DFT results

low-density a-InGaZnO₄ (ρ = 5.24 g/cm³), Ga atom (bonded to 5 O at 1.84 to 2.13 Å), quenched structure 5, no defects
functional: HSE06 on r²SCAN geometries
remark: such values missed their lab check; a learned potential made the glass
⁷¹Ga quadrupole coupling C_Q (eQV_zz/h): 12.2 MHz